* Mn adatom defect in free-standing monolayer WSe2 (2H phase): DFT-HSE06 (remark: such sites, shapes and spins missed their lab check) height of manganese above the surface atomic plane of the 2D layer (charge state 0) 2.77 Å, Mn Bader charge, charge state 0 0.22 e